Computed values

- pristine (001) facet of m-HfO2, C atom (bonded to 3 H and Ga, and to Hf of the surface) of intact adsorbed GaMe3, θ = 0.95 nm⁻²: r2SCAN ΔSCF on r2SCAN+rVV10 geometries (remark: its lab check passed, but had no case like this; the surface is metastable, as it has a lower form) EB(C 1s) (adsorbate-free surface E_vac = 0, calibrated to one experimental line) 288.96 eV
- amorphous indium-zinc oxide (5:1 In:Zn), In atom (bonded to 5 O at 2.09 to 2.22 Å) (the higher in coupling of 2 such), quenched structure 6, no defects: r2SCAN with semicore states (remark: such values missed their lab check, which had only other elements; a learned potential made the glass) ¹¹⁵In NMR quadrupolar coupling parameter C_Q 275 MHz
- low-cristobalite SiO2(101) with surface fluorine at an areal density of 4.9 nm⁻², N atom (in C6H18N3Zr; bonded to 2 C and Zr; one of 2 alike) of reacted Zr(NMe2)4 (split into C6H18FN3Zr (with F from the slab, on O and Si) and C2H6N (on Si)), θ = 0.61 nm⁻²: HSE06 ΔSCF on r2SCAN+rVV10 geometries (remark: its lab check passed, but had no case like this; other products may be lower) EB(N 1s) (adsorbate-free surface E_vac = 0, calibrated to one experimental line) 404.20 eV
- HF2⁻ attack on a GaCl2(H2O)-NHGa(OH)2(H2O) cluster representing GaN with Ga–N bond rupture in aqueous medium, explicit solvation by 3 further H2O, 1 mol dm⁻³ etchant, mechanism in which the metal first coordinates the new ligand: ωB97M-V/SMD//B3LYP-D4 (remark: this method missed its lab check; includes the metal's uptake of water; the metal may hold too few waters; forms with a further bridge, which can be much lower, were left out) electronic complexation energy (reactant complex minus separated reactants) -71.3 kJ/mol, ΔE‡_el (separated reactants → TS1, Ga-F bond formation) -58.0 kJ/mol, first-intermediate electronic energy (after the metal binds a new group other than water, before bond cleavage) referenced to the reactants at infinite separation -94.6 kJ/mol, electronic energy of the second transition state relative to the separated reactants (Ga-F forms and 2 H transfers) -70.2 kJ/mol, electronic energy of the second intermediate (bond intact, new non-water ligand on the metal) relative to separated reactants -104.7 kJ/mol, ΔE(TS3, Ga–N cleavage) relative to isolated reactants -37.9 kJ/mol
- m-zirconium dioxide, nitrogen interstitial, total spin moment of 0 μB in the +1 charge state and 1 μB in the 0 charge state, with a metastable structure in the +1 charge state: DD-r2SCAN + one-dimensional multiphonon theory with HSE06 coupling (remark: a lower electronic state was found; one charge is never the lowest (negative U); one vibration describes it poorly; the host also self-traps holes; such values missed their lab check badly, and real capture can be far faster) σp (direct multiphonon, 300 K, q = 0) 1.1e-18 cm²
- dissociation step CH3C(CH2)N(a) → CH3CN(a) + CH2(a) on the Si-terminated CoSi2(111) slab with extra Si preadsorbed at an areal density of 16.1 nm⁻², surface cell area 1.12 nm²: rev-vdW-DF2 (remark: not checked against measurements) reaction energy at infinite separation of the adsorbed species 1.35 eV
- transition state for diffusion of P into the Si-terminated C49-TiSi2(021) surface, axes a < c < b, 1.2 P atoms/nm², between its most stable site on the surface and that up to 2.37 Å deep: rev-vdW-DF2 (remark: the real surface would probably be partly covered by its own adatoms; the saddle leads to a state with a displaced host atom) wavenumber ν̃ of the lower of two localised P modes across the path in a static lattice 366 1/cm, P local vibrational mode (LVM) frequency, higher of two normal to the migration path, host frozen 393 1/cm
- polar orthorhombic (Pca21) ZrO2 with La on 6.25% of the cation sites and compensating vacancies on 1.56% of the O sites, polar-phase (001) in-plane lattice, ε∥ = +2%, this phase in its lowest-energy epitaxial orientation, single quasirandom Zr30La2O63 supercell: r2SCAN (remark: not checked against measurements) shortest lattice parameter of the pseudocubic cell 5.047 Å, intermediate pseudocubic lattice parameter 5.201 Å, largest pseudocubic lattice parameter 5.423 Å
- Ta5N6 (space group No. 193), O at a vacancy trap on the N sublattice, O coordinated by 5 Ta and 1 N: RPBE on rescaled r2SCAN geometries (remark: not checked against measurements; the real crystal is probably full of vacancies, unlike this ideal one) ZPE-uncorrected E_bind(O_i–vacancy) with attraction taken as positive 4.26 eV, zero-point-corrected vacancy binding energy E_bind of interstitial O (ZPE from r2SCAN, positive when binding is favorable) 4.29 eV
- amorphous phase of In-Ga-Zn-O with 4:1:1 cation stoichiometry, In atom (neighbours O at 2.07, 2.13, 2.17, 2.18, 2.33 and 2.45 Å; nearest metal Ga at 3.00 Å; 3.94 Å from the defect) at interstitial H (charge +1; as a hydroxyl; nearest metals Ga at 2.3 Å, Ga at 2.6 Å, In at 2.7 Å, Zn at 3.2 Å and In at 3.2 Å): LAK ΔSCF on r2SCAN geometries (remark: not checked against measurements; a learned potential made the glass; without the cell's charged background, about 0.2 eV higher per unit of positive charge) In 3d core-level binding energy shift relative to the In average in the defect-free film 0.30 eV
- the transition state of the gas-phase ligand exchange HfH(CH3O)3 + SiH4 → HfH2(CH3O)2 + SiH3OCH3, singlet path: ωB97X-D3(BJ) bond-forming Si···O distance 1.84 Å, MBO of the forming Si–O bond 0.60
- platinum dialuminide (space group No. 225), CaF2-type, under pure shear stress on (001) along [100]: PBEsol (remark: past the first instability in r2SCAN) Cauchy shear stress at 8.8% shear strain 3.02 GPa